- RbAlO2 (I-42d): M06-SX average electron effective mass 0.38 m0